Relaxed structures from a DFT study of these cases:
- a 2-atom Nb cluster on bare β-Si3N4(0001)
- a single Nb adatom on bare β-Si3N4(0001)
- a 3-atom Nb cluster on bare β-Si3N4(0001)
- a 4-atom Nb cluster on bare β-Si3N4(0001)
- a 5-atom Nb cluster on bare β-Si3N4(0001)
- a 6-atom Nb cluster on bare β-Si3N4(0001)

They can include metastable forms and reference structures, such as a clean host or a free molecule. Learned potentials proposed many of the starting structures, and made any amorphous part.

A slab (H18N60Nb4Si45, net moment 4 μB), relaxed in r2SCAN+rVV10 with the first 60 atoms held:
127
Lattice="13.1581 0 0 -6.5791 11.3953 0 0 0 25.8" pbc="T T F"
H 10.907 0.976 2
H 6.859 1.36 2
H 1.971 1.461 2
H 4.328 4.775 2
H 0.28 5.159 2
H 8.55 5.26 2
H -2.251 8.573 2
H 6.859 8.957 2
H 1.971 9.058 2
H 4.547 1.866 2.36
H -0.658 2.726 2.36
H 9.269 3.005 2.36
H -2.032 5.664 2.36
H 5.922 6.525 2.36
H 2.69 6.803 2.36
H 4.547 9.463 2.36
H -0.657 10.323 2.36
H -3.889 10.601 2.36
N 8.772 0 3.197
Si 10.487 0.212 3.197
Si 7.731 1.379 3.197
Si 1.52 2.207 3.197
N -0.204 2.392 3.197
N 4.609 2.426 3.197
N 8.752 2.779 3.197
N 2.193 3.798 3.197
Si 3.908 4.011 3.197
Si 1.152 5.177 3.197
Si 8.099 6.006 3.197
N -1.97 6.225 3.197
N 6.376 6.19 3.197
N 2.173 6.577 3.197
N -4.386 7.597 3.197
Si -2.672 7.809 3.197
Si 7.731 8.975 3.197
Si 1.52 9.804 3.197
N -0.204 9.989 3.197
N 4.609 10.023 3.197
N -4.406 10.375 3.197
N 4.386 0 4.649
N 10.985 1.02 4.649
N 1.97 1.372 4.649
N 6.782 1.406 4.649
Si 5.059 1.591 4.649
Si -1.152 2.42 4.649
Si 9.251 3.586 4.649
N -2.193 3.798 4.649
N 4.406 4.818 4.649
N 0.203 5.205 4.649
N 8.549 5.171 4.649
Si -1.52 5.39 4.649
Si 5.427 6.218 4.649
Si 2.672 7.384 4.649
N 4.386 7.597 4.649
N -2.173 8.617 4.649
N 1.97 8.969 4.649
N 6.782 9.003 4.649
Si 5.059 9.188 4.649
Si -1.152 10.017 4.649
Si -3.908 11.183 4.649
N 8.732 2.768 6.049
Si 10.486 0.184 6.091
Si 7.73 1.345 6.094
Si 1.515 2.212 6.108
N -0.215 2.41 6.084
N 4.646 2.415 6.133
N 2.194 3.806 6.106
Si 3.915 3.988 6.062
Si 1.18 5.209 6.066
Si 8.061 6.028 6.079
N -1.912 6.225 6.12
N 6.333 6.154 6.125
N 2.167 6.629 6.126
N -4.365 7.595 6.091
Si -2.66 7.801 6.084
Si 7.745 8.975 6.1
Si 1.494 9.783 6.086
N -0.242 9.934 6.131
N 4.653 10.012 6.125
N -4.402 10.395 6.115
N 2.187 11.365 6.103
Si 9.176 3.621 7.446
N 10.88 1.113 7.468
N 6.836 1.319 7.548
Si -1.196 2.427 7.505
N 4.238 4.881 7.51
N 0.225 5.109 7.535
N 8.613 5.229 7.473
N 6.807 8.782 7.516
N 2.011 1.435 7.561
Si -1.472 5.408 7.603
N -2.229 8.577 7.615
N 2.087 9.034 7.556
Si 5.137 9.206 7.624
Si -3.923 11.212 7.607
N 4.381 0.004 7.7
Si 5.131 1.591 7.653
N 10.919 3.823 7.698
Si 5.419 6.176 7.654
Si 2.685 7.394 7.674
Si -1.143 9.998 7.686
N 4.417 7.615 7.756
Si 3.801 3.817 8.755
Si 1.388 5.174 8.781
Si -2.805 7.499 8.8
Si 1.44 10.033 8.773
N -0.252 2.423 8.92
N 8.7 2.85 8.9
N -4.678 10.423 8.926
N 5.028 10.371 8.941
N 4.886 2.629 9.026
N 6.366 5.672 9
N 2.159 6.556 9.039
N -0.147 9.996 9.032
Si 10.612 0.425 9.073
Si 7.722 1.391 9.093
Si 1.423 1.997 9.145
Si 8.088 5.817 9.07
N -2.006 6.08 9.084
Si 7.672 8.903 9.06
N 8.882 0.021 9.239
N 8.73 7.495 9.246
N 2.172 3.719 9.263
Nb 6.925 3.703 9.85
Nb 10.26 3.938 9.91
Nb 6.724 11.053 9.853
Nb 11.829 2.298 10.598

A slab (H18N60Nb4Si45), relaxed in r2SCAN+rVV10 with the first 60 atoms held:
127
Lattice="13.1581 0 0 -6.5791 11.3953 0 0 0 25.8" pbc="T T F"
H 10.907 0.976 2
H 6.859 1.36 2
H 1.971 1.461 2
H 4.328 4.775 2
H 0.28 5.159 2
H 8.55 5.26 2
H -2.251 8.573 2
H 6.859 8.957 2
H 1.971 9.058 2
H 4.547 1.866 2.36
H -0.658 2.726 2.36
H 9.269 3.005 2.36
H -2.032 5.664 2.36
H 5.922 6.525 2.36
H 2.69 6.803 2.36
H 4.547 9.463 2.36
H -0.657 10.323 2.36
H -3.889 10.601 2.36
N 8.772 0 3.197
Si 10.487 0.212 3.197
Si 7.731 1.379 3.197
Si 1.52 2.207 3.197
N -0.204 2.392 3.197
N 4.609 2.426 3.197
N 8.752 2.779 3.197
N 2.193 3.798 3.197
Si 3.908 4.011 3.197
Si 1.152 5.177 3.197
Si 8.099 6.006 3.197
N -1.97 6.225 3.197
N 6.376 6.19 3.197
N 2.173 6.577 3.197
N -4.386 7.597 3.197
Si -2.672 7.809 3.197
Si 7.731 8.975 3.197
Si 1.52 9.804 3.197
N -0.204 9.989 3.197
N 4.609 10.023 3.197
N -4.406 10.375 3.197
N 4.386 0 4.649
N 10.985 1.02 4.649
N 1.97 1.372 4.649
N 6.782 1.406 4.649
Si 5.059 1.591 4.649
Si -1.152 2.42 4.649
Si 9.251 3.586 4.649
N -2.193 3.798 4.649
N 4.406 4.818 4.649
N 0.203 5.205 4.649
N 8.549 5.171 4.649
Si -1.52 5.39 4.649
Si 5.427 6.218 4.649
Si 2.672 7.384 4.649
N 4.386 7.597 4.649
N -2.173 8.617 4.649
N 1.97 8.969 4.649
N 6.782 9.003 4.649
Si 5.059 9.188 4.649
Si -1.152 10.017 4.649
Si -3.908 11.183 4.649
Si 10.481 0.196 6.07
Si 7.732 1.401 6.116
Si 1.508 2.22 6.07
N -0.219 2.352 6.107
N 4.611 2.408 6.092
N 8.767 2.789 6.092
N 2.198 3.819 6.134
Si 3.926 3.999 6.117
Si 1.168 5.212 6.076
Si 8.079 5.996 6.117
N -1.93 6.205 6.118
N 6.359 6.198 6.092
N 2.171 6.622 6.118
N -4.371 7.582 6.134
Si -2.65 7.777 6.076
Si 7.747 8.979 6.07
Si 1.481 9.801 6.076
N -0.241 9.964 6.118
N 4.652 10.03 6.107
N -4.434 10.409 6.107
N 2.172 11.39 6.135
N 10.868 1.054 7.537
N 2.057 1.457 7.537
N 6.811 8.885 7.537
Si 5.02 1.528 7.558
N 6.778 1.486 7.578
Si -1.147 2.377 7.629
Si 9.325 3.584 7.557
N -2.148 3.789 7.597
N 4.476 4.783 7.578
N 8.482 5.127 7.578
N 0.245 5.15 7.551
Si -1.48 5.382 7.641
Si 5.392 6.284 7.557
Si 2.657 7.423 7.641
N 4.371 7.64 7.597
N -2.242 8.608 7.551
N 1.996 9.033 7.551
Si 5.094 9.214 7.629
Si -1.178 9.985 7.641
Si -3.947 11.2 7.629
N -2.224 11.361 7.597
Nb 6.579 3.798 8.354
Si 1.345 2.391 8.764
Si 1.394 5.241 8.799
Si -2.738 7.567 8.799
Si -5.181 9.035 8.764
Si 1.343 9.982 8.799
Si 3.835 11.365 8.764
N 4.71 2.518 8.898
N 8.623 2.821 8.897
N 6.404 6.057 8.898
N -0.235 2.324 9.032
N -1.964 6.181 9.036
N 2.208 6.604 9.036
N -0.245 10.006 9.036
N 4.683 10.03 9.032
N -4.449 10.437 9.032
Si 7.653 1.432 9.245
Si 3.993 4.052 9.245
Si 8.091 5.911 9.245
N 2.181 3.794 9.26
N -4.384 7.61 9.262
N 2.202 11.386 9.261
Nb 5.848 2.511 10.719
Nb 8.059 3.809 10.719
Nb 5.828 5.076 10.719

A slab (H18N60Nb4Si45), relaxed in r2SCAN+rVV10 with the first 60 atoms held:
127
Lattice="13.1581 0 0 -6.5791 11.3953 0 0 0 25.8" pbc="T T F"
H 10.907 0.976 2
H 6.859 1.36 2
H 1.971 1.461 2
H 4.328 4.775 2
H 0.28 5.159 2
H 8.55 5.26 2
H -2.251 8.573 2
H 6.859 8.957 2
H 1.971 9.058 2
H 4.547 1.866 2.36
H -0.658 2.726 2.36
H 9.269 3.005 2.36
H -2.032 5.664 2.36
H 5.922 6.525 2.36
H 2.69 6.803 2.36
H 4.547 9.463 2.36
H -0.657 10.323 2.36
H -3.889 10.601 2.36
N 8.772 0 3.197
Si 10.487 0.212 3.197
Si 7.731 1.379 3.197
Si 1.52 2.207 3.197
N -0.204 2.392 3.197
N 4.609 2.426 3.197
N 8.752 2.779 3.197
N 2.193 3.798 3.197
Si 3.908 4.011 3.197
Si 1.152 5.177 3.197
Si 8.099 6.006 3.197
N -1.97 6.225 3.197
N 6.376 6.19 3.197
N 2.173 6.577 3.197
N -4.386 7.597 3.197
Si -2.672 7.809 3.197
Si 7.731 8.975 3.197
Si 1.52 9.804 3.197
N -0.204 9.989 3.197
N 4.609 10.023 3.197
N -4.406 10.375 3.197
N 4.386 0 4.649
N 10.985 1.02 4.649
N 1.97 1.372 4.649
N 6.782 1.406 4.649
Si 5.059 1.591 4.649
Si -1.152 2.42 4.649
Si 9.251 3.586 4.649
N -2.193 3.798 4.649
N 4.406 4.818 4.649
N 0.203 5.205 4.649
N 8.549 5.171 4.649
Si -1.52 5.39 4.649
Si 5.427 6.218 4.649
Si 2.672 7.384 4.649
N 4.386 7.597 4.649
N -2.173 8.617 4.649
N 1.97 8.969 4.649
N 6.782 9.003 4.649
Si 5.059 9.188 4.649
Si -1.152 10.017 4.649
Si -3.908 11.183 4.649
Si 10.478 0.192 6.07
Si 7.74 1.377 6.102
Si 1.504 2.219 6.069
N -0.22 2.354 6.109
N 4.604 2.415 6.085
N 8.759 2.785 6.083
N 2.193 3.818 6.142
Si 3.916 4.002 6.107
Si 1.168 5.219 6.076
Si 8.088 5.998 6.114
N -1.933 6.201 6.122
N 6.366 6.185 6.093
N 2.189 6.605 6.113
N -4.36 7.58 6.143
Si -2.634 7.786 6.085
Si 7.749 8.972 6.067
Si 1.478 9.78 6.127
N -0.243 9.98 6.113
N 4.659 10.03 6.106
N -4.439 10.404 6.103
N 2.177 11.379 6.133
N 10.866 1.052 7.532
N 2.05 1.446 7.533
Si 5.007 1.515 7.528
Si 9.327 3.563 7.541
Si 5.393 6.289 7.547
N 6.814 8.866 7.533
N 6.762 1.498 7.551
Si -1.152 2.362 7.629
N -2.154 3.781 7.607
N 4.488 4.776 7.572
N 0.237 5.15 7.554
N 8.48 5.112 7.582
Si -1.487 5.378 7.642
Si 2.661 7.428 7.64
N 4.384 7.639 7.6
N -2.216 8.621 7.559
N 1.96 8.994 7.581
Si 5.094 9.221 7.63
Si -3.952 11.19 7.622
N -2.24 11.366 7.583
Si -1.139 10.021 7.655
Nb 6.579 3.784 8.346
Si 1.337 2.364 8.767
Si 1.396 5.209 8.792
Si -2.724 7.587 8.8
Si -5.188 9.033 8.761
Si 3.819 11.357 8.767
N 4.737 2.53 8.876
N 8.574 2.786 8.857
N 6.413 6.021 8.892
N -0.242 2.327 9.036
N -1.999 6.171 9.034
N 2.295 6.515 9.012
N 4.729 10.055 9.024
N -0.206 10.151 9.013
N -4.452 10.432 9.03
Si 1.402 9.746 9.105
Si 7.645 1.299 9.164
Si 3.97 4.075 9.211
Si 8.128 5.911 9.229
N 2.184 3.759 9.267
N -4.381 7.608 9.263
N 2.214 11.377 9.254
Nb 8.043 3.668 10.647
Nb 5.769 2.457 10.683
Nb 5.857 5.081 10.682

A slab (H18N60Nb4Si45, net moment 4 μB), relaxed in PBEsol with the first 60 atoms held:
127
Lattice="13.1581 0 0 -6.5791 11.3953 0 0 0 25.8" pbc="T T F"
H 10.907 0.976 2
H 6.859 1.36 2
H 1.971 1.461 2
H 4.328 4.775 2
H 0.28 5.159 2
H 8.55 5.26 2
H -2.251 8.573 2
H 6.859 8.957 2
H 1.971 9.058 2
H 4.547 1.866 2.36
H -0.658 2.726 2.36
H 9.269 3.005 2.36
H -2.032 5.664 2.36
H 5.922 6.525 2.36
H 2.69 6.803 2.36
H 4.547 9.463 2.36
H -0.657 10.323 2.36
H -3.889 10.601 2.36
N 8.772 0 3.197
Si 10.487 0.212 3.197
Si 7.731 1.379 3.197
Si 1.52 2.207 3.197
N -0.204 2.392 3.197
N 4.609 2.426 3.197
N 8.752 2.779 3.197
N 2.193 3.798 3.197
Si 3.908 4.011 3.197
Si 1.152 5.177 3.197
Si 8.099 6.006 3.197
N -1.97 6.225 3.197
N 6.376 6.19 3.197
N 2.173 6.577 3.197
N -4.386 7.597 3.197
Si -2.672 7.809 3.197
Si 7.731 8.975 3.197
Si 1.52 9.804 3.197
N -0.204 9.989 3.197
N 4.609 10.023 3.197
N -4.406 10.375 3.197
N 4.386 0 4.649
N 10.985 1.02 4.649
N 1.97 1.372 4.649
N 6.782 1.406 4.649
Si 5.059 1.591 4.649
Si -1.152 2.42 4.649
Si 9.251 3.586 4.649
N -2.193 3.798 4.649
N 4.406 4.818 4.649
N 0.203 5.205 4.649
N 8.549 5.171 4.649
Si -1.52 5.39 4.649
Si 5.427 6.218 4.649
Si 2.672 7.384 4.649
N 4.386 7.597 4.649
N -2.173 8.617 4.649
N 1.97 8.969 4.649
N 6.782 9.003 4.649
Si 5.059 9.188 4.649
Si -1.152 10.017 4.649
Si -3.908 11.183 4.649
Si 10.485 0.188 6.097
Si 7.726 1.339 6.101
Si 1.521 2.213 6.114
N -0.211 2.408 6.088
N 4.649 2.417 6.141
N 8.727 2.765 6.053
N 2.193 3.81 6.116
Si 3.915 3.994 6.071
Si 1.175 5.21 6.075
Si 8.065 6.029 6.083
N -1.909 6.228 6.126
N 6.334 6.154 6.129
N 2.165 6.632 6.133
N -4.362 7.598 6.101
Si -2.656 7.807 6.096
Si 7.741 8.972 6.109
Si 1.494 9.775 6.096
N -0.245 9.93 6.139
N 4.654 10.014 6.13
N -4.404 10.394 6.121
N 2.186 11.359 6.113
N 10.869 1.123 7.475
Si -1.191 2.429 7.516
Si 9.171 3.615 7.458
N 4.234 4.899 7.516
N 0.217 5.101 7.546
N 8.623 5.234 7.479
N 6.8 8.761 7.527
N 6.833 1.305 7.558
N 2.035 1.444 7.568
Si -1.483 5.41 7.616
N -2.226 8.581 7.634
N 2.096 9.026 7.569
Si 5.133 9.214 7.633
Si -3.925 11.21 7.614
N 4.38 0.006 7.723
Si 5.129 1.597 7.664
N 10.918 3.821 7.716
Si 5.429 6.186 7.662
Si 2.686 7.377 7.689
Si -1.133 10.004 7.703
N 4.418 7.619 7.782
Si 3.807 3.831 8.771
Si 1.389 5.153 8.794
Si -2.826 7.491 8.81
Si 1.453 10.045 8.779
N -0.243 2.41 8.937
N 8.686 2.85 8.924
N -4.718 10.441 8.935
N 5.054 10.399 8.948
N 4.93 2.656 9.045
N 6.369 5.638 9.008
Si 10.621 0.46 9.098
Si 7.703 1.373 9.12
Si 8.105 5.802 9.091
N -2.03 6.061 9.111
N 2.173 6.536 9.065
Si 7.637 8.906 9.091
N -0.141 10.02 9.059
Si 1.437 1.974 9.163
N 8.897 0.026 9.274
N 2.177 3.698 9.295
N 8.71 7.498 9.282
Nb 6.91 3.7 9.823
Nb 10.251 3.927 9.895
Nb 6.717 11.088 9.861
Nb -1.337 2.314 10.594

A slab (H18N60Nb4Si45), relaxed in rev-vdW-DF2 with the first 60 atoms held:
127
Lattice="13.1581 0 0 -6.5791 11.3953 0 0 0 25.8" pbc="T T F"
H 10.907 0.976 2
H 6.859 1.36 2
H 1.971 1.461 2
H 4.328 4.775 2
H 0.28 5.159 2
H 8.55 5.26 2
H -2.251 8.573 2
H 6.859 8.957 2
H 1.971 9.058 2
H 4.547 1.866 2.36
H -0.658 2.726 2.36
H 9.269 3.005 2.36
H -2.032 5.664 2.36
H 5.922 6.525 2.36
H 2.69 6.803 2.36
H 4.547 9.463 2.36
H -0.657 10.323 2.36
H -3.889 10.601 2.36
N 8.772 0 3.197
Si 10.487 0.212 3.197
Si 7.731 1.379 3.197
Si 1.52 2.207 3.197
N -0.204 2.392 3.197
N 4.609 2.426 3.197
N 8.752 2.779 3.197
N 2.193 3.798 3.197
Si 3.908 4.011 3.197
Si 1.152 5.177 3.197
Si 8.099 6.006 3.197
N -1.97 6.225 3.197
N 6.376 6.19 3.197
N 2.173 6.577 3.197
N -4.386 7.597 3.197
Si -2.672 7.809 3.197
Si 7.731 8.975 3.197
Si 1.52 9.804 3.197
N -0.204 9.989 3.197
N 4.609 10.023 3.197
N -4.406 10.375 3.197
N 4.386 0 4.649
N 10.985 1.02 4.649
N 1.97 1.372 4.649
N 6.782 1.406 4.649
Si 5.059 1.591 4.649
Si -1.152 2.42 4.649
Si 9.251 3.586 4.649
N -2.193 3.798 4.649
N 4.406 4.818 4.649
N 0.203 5.205 4.649
N 8.549 5.171 4.649
Si -1.52 5.39 4.649
Si 5.427 6.218 4.649
Si 2.672 7.384 4.649
N 4.386 7.597 4.649
N -2.173 8.617 4.649
N 1.97 8.969 4.649
N 6.782 9.003 4.649
Si 5.059 9.188 4.649
Si -1.152 10.017 4.649
Si -3.908 11.183 4.649
Si 10.483 0.189 6.1
Si 7.722 1.342 6.113
Si 1.533 2.224 6.112
N -0.207 2.402 6.09
N 4.635 2.416 6.126
N 8.731 2.765 6.061
N 2.194 3.817 6.11
Si 3.919 4.013 6.122
Si 1.184 5.216 6.078
Si 8.067 6.02 6.104
N -1.916 6.228 6.123
N 6.337 6.161 6.14
N 2.16 6.65 6.145
N -4.366 7.594 6.111
Si -2.661 7.807 6.095
Si 7.735 8.97 6.115
Si 1.499 9.773 6.105
N -0.242 9.932 6.145
N 4.657 10.016 6.138
N -4.405 10.389 6.121
N 2.183 11.363 6.116
N 10.861 1.124 7.484
Si -1.178 2.412 7.513
Si 9.17 3.607 7.465
N 4.227 4.912 7.55
N 0.223 5.106 7.548
N 8.62 5.22 7.513
N 6.803 8.782 7.546
N 6.837 1.349 7.585
N 2.018 1.438 7.566
Si 5.111 1.574 7.607
Si -1.463 5.418 7.601
N -2.22 8.57 7.635
N 2.098 9.054 7.596
Si -3.93 11.215 7.606
N 10.944 3.821 7.706
Si 5.408 6.178 7.66
Si 2.68 7.392 7.714
Si 5.131 9.226 7.653
Si -1.133 9.988 7.709
N -2.203 11.382 7.708
N 4.422 7.632 7.815
Si 1.37 5.161 8.825
Si -2.803 7.506 8.834
Si 1.435 10.072 8.814
N 4.851 2.655 8.93
N -4.711 10.451 8.943
N -0.256 2.332 8.967
N 8.767 2.864 8.973
N 6.43 5.63 9.018
N 5.044 10.42 8.974
Si 10.585 0.465 9.108
Si 3.882 4.104 9.126
N -2.02 6.058 9.103
N 2.143 6.558 9.084
Si 7.644 8.912 9.11
N -0.162 10.001 9.081
Si 7.663 1.5 9.183
Si 1.491 2.03 9.162
Si 8.177 5.774 9.176
N 8.851 0.077 9.309
N 2.139 3.718 9.311
N 8.729 7.514 9.285
Nb 10.245 3.945 9.846
Nb 6.213 3.794 9.881
Nb -6.415 11.128 9.867
Nb -1.333 2.32 10.625

A slab (H18N60Nb4Si45), relaxed in PBEsol with the first 60 atoms held:
127
Lattice="13.1581 0 0 -6.5791 11.3953 0 0 0 25.8" pbc="T T F"
H 10.907 0.976 2
H 6.859 1.36 2
H 1.971 1.461 2
H 4.328 4.775 2
H 0.28 5.159 2
H 8.55 5.26 2
H -2.251 8.573 2
H 6.859 8.957 2
H 1.971 9.058 2
H 4.547 1.866 2.36
H -0.658 2.726 2.36
H 9.269 3.005 2.36
H -2.032 5.664 2.36
H 5.922 6.525 2.36
H 2.69 6.803 2.36
H 4.547 9.463 2.36
H -0.657 10.323 2.36
H -3.889 10.601 2.36
N 8.772 0 3.197
Si 10.487 0.212 3.197
Si 7.731 1.379 3.197
Si 1.52 2.207 3.197
N -0.204 2.392 3.197
N 4.609 2.426 3.197
N 8.752 2.779 3.197
N 2.193 3.798 3.197
Si 3.908 4.011 3.197
Si 1.152 5.177 3.197
Si 8.099 6.006 3.197
N -1.97 6.225 3.197
N 6.376 6.19 3.197
N 2.173 6.577 3.197
N -4.386 7.597 3.197
Si -2.672 7.809 3.197
Si 7.731 8.975 3.197
Si 1.52 9.804 3.197
N -0.204 9.989 3.197
N 4.609 10.023 3.197
N -4.406 10.375 3.197
N 4.386 0 4.649
N 10.985 1.02 4.649
N 1.97 1.372 4.649
N 6.782 1.406 4.649
Si 5.059 1.591 4.649
Si -1.152 2.42 4.649
Si 9.251 3.586 4.649
N -2.193 3.798 4.649
N 4.406 4.818 4.649
N 0.203 5.205 4.649
N 8.549 5.171 4.649
Si -1.52 5.39 4.649
Si 5.427 6.218 4.649
Si 2.672 7.384 4.649
N 4.386 7.597 4.649
N -2.173 8.617 4.649
N 1.97 8.969 4.649
N 6.782 9.003 4.649
Si 5.059 9.188 4.649
Si -1.152 10.017 4.649
Si -3.908 11.183 4.649
Si 10.478 0.202 6.077
Si 7.724 1.4 6.126
Si 1.514 2.22 6.077
N -0.216 2.351 6.112
N 4.608 2.411 6.096
N 8.766 2.786 6.095
N 2.199 3.823 6.15
Si 3.929 4.006 6.126
Si 1.163 5.213 6.085
Si 8.084 5.99 6.126
N -1.931 6.204 6.126
N 6.362 6.199 6.096
N 2.171 6.622 6.126
N -4.368 7.58 6.15
Si -2.647 7.782 6.085
Si 7.744 8.974 6.077
Si 1.483 9.796 6.085
N -0.241 9.965 6.126
N 4.651 10.033 6.112
N -4.435 10.407 6.112
N 2.169 11.388 6.15
N 10.863 1.065 7.545
N 2.07 1.455 7.545
N 6.804 8.875 7.545
Si 5.013 1.536 7.567
N 6.773 1.497 7.591
Si -1.137 2.381 7.639
Si 9.321 3.573 7.567
N -2.149 3.788 7.61
N 4.489 4.781 7.591
N 0.238 5.148 7.565
N 8.475 5.117 7.591
Si 5.403 6.286 7.567
N 4.373 7.641 7.61
N -2.241 8.615 7.565
N 2.002 9.028 7.565
Si 5.086 9.22 7.639
Si -3.949 11.19 7.639
N -2.225 11.363 7.61
Si -1.49 5.386 7.654
Si 2.66 7.412 7.654
Si -1.17 9.993 7.654
Nb 6.579 3.798 8.351
Si 1.35 2.395 8.772
Si 1.399 5.23 8.812
Si -2.749 7.569 8.812
Si -5.181 9.028 8.772
Si 1.35 9.992 8.812
Si 3.83 11.367 8.772
N 4.731 2.538 8.915
N 8.595 2.828 8.915
N 6.411 6.03 8.915
N -0.236 2.326 9.056
N -1.986 6.168 9.063
N 2.23 6.592 9.063
N -0.245 10.031 9.063
N 4.683 10.029 9.056
N -4.448 10.437 9.056
N 8.781 0.002 9.299
Si 7.626 1.428 9.273
N 2.19 3.79 9.299
Si 4.003 4.077 9.273
Si 8.108 5.891 9.273
N 8.766 7.604 9.299
Nb 5.838 2.527 10.728
Nb 8.05 3.793 10.728
Nb 5.848 5.076 10.728

A slab (H18N60Nb4Si45), relaxed in rev-vdW-DF2 with the first 60 atoms held:
127
Lattice="13.1581 0 0 -6.5791 11.3953 0 0 0 25.8" pbc="T T F"
H 10.907 0.976 2
H 6.859 1.36 2
H 1.971 1.461 2
H 4.328 4.775 2
H 0.28 5.159 2
H 8.55 5.26 2
H -2.251 8.573 2
H 6.859 8.957 2
H 1.971 9.058 2
H 4.547 1.866 2.36
H -0.658 2.726 2.36
H 9.269 3.005 2.36
H -2.032 5.664 2.36
H 5.922 6.525 2.36
H 2.69 6.803 2.36
H 4.547 9.463 2.36
H -0.657 10.323 2.36
H -3.889 10.601 2.36
N 8.772 0 3.197
Si 10.487 0.212 3.197
Si 7.731 1.379 3.197
Si 1.52 2.207 3.197
N -0.204 2.392 3.197
N 4.609 2.426 3.197
N 8.752 2.779 3.197
N 2.193 3.798 3.197
Si 3.908 4.011 3.197
Si 1.152 5.177 3.197
Si 8.099 6.006 3.197
N -1.97 6.225 3.197
N 6.376 6.19 3.197
N 2.173 6.577 3.197
N -4.386 7.597 3.197
Si -2.672 7.809 3.197
Si 7.731 8.975 3.197
Si 1.52 9.804 3.197
N -0.204 9.989 3.197
N 4.609 10.023 3.197
N -4.406 10.375 3.197
N 4.386 0 4.649
N 10.985 1.02 4.649
N 1.97 1.372 4.649
N 6.782 1.406 4.649
Si 5.059 1.591 4.649
Si -1.152 2.42 4.649
Si 9.251 3.586 4.649
N -2.193 3.798 4.649
N 4.406 4.818 4.649
N 0.203 5.205 4.649
N 8.549 5.171 4.649
Si -1.52 5.39 4.649
Si 5.427 6.218 4.649
Si 2.672 7.384 4.649
N 4.386 7.597 4.649
N -2.173 8.617 4.649
N 1.97 8.969 4.649
N 6.782 9.003 4.649
Si 5.059 9.188 4.649
Si -1.152 10.017 4.649
Si -3.908 11.183 4.649
Si 10.479 0.2 6.083
Si 7.724 1.401 6.131
Si 1.513 2.22 6.083
N -0.219 2.35 6.119
N 4.611 2.409 6.103
N 8.766 2.789 6.103
N 2.199 3.823 6.148
Si 3.93 4.006 6.132
Si 1.163 5.214 6.09
Si 8.083 5.989 6.132
N -1.93 6.203 6.131
N 6.359 6.197 6.103
N 2.173 6.623 6.131
N -4.368 7.58 6.148
Si -2.646 7.781 6.09
Si 7.745 8.975 6.083
Si 1.482 9.796 6.09
N -0.243 9.966 6.131
N 4.654 10.031 6.119
N -4.435 10.41 6.119
N 2.169 11.389 6.148
N 10.865 1.055 7.558
N 2.06 1.458 7.558
Si 5.013 1.536 7.581
N 6.775 1.49 7.605
Si 9.321 3.574 7.581
N -2.148 3.787 7.619
N 4.482 4.783 7.605
N 8.48 5.122 7.605
N 0.241 5.151 7.573
Si 5.402 6.286 7.581
N 4.373 7.642 7.619
N -2.239 8.611 7.573
N 6.811 8.882 7.558
N 1.998 9.029 7.573
N -2.226 11.362 7.619
Si -1.141 2.375 7.65
Si -1.486 5.386 7.663
Si 2.657 7.416 7.663
Si 5.093 9.22 7.65
Si -1.172 9.989 7.663
Si -3.952 11.196 7.651
Nb 6.579 3.798 8.382
Si 1.345 2.379 8.807
Si 1.377 5.242 8.846
Si -2.728 7.582 8.846
Si -5.192 9.041 8.807
Si 1.351 9.967 8.846
Si 3.846 11.371 8.807
N 4.718 2.529 8.936
N 8.608 2.822 8.936
N 6.41 6.045 8.936
N -0.245 2.318 9.075
N -1.974 6.17 9.078
N 2.223 6.601 9.078
N -0.249 10.02 9.078
N 4.694 10.024 9.075
N -4.449 10.449 9.075
Si 7.639 1.42 9.291
N 2.174 3.793 9.312
Si 3.989 4.07 9.291
Si 8.109 5.906 9.291
N -4.382 7.616 9.313
N 2.207 11.382 9.313
Nb 5.843 2.512 10.764
Nb 8.06 3.804 10.764
Nb 5.832 5.079 10.764
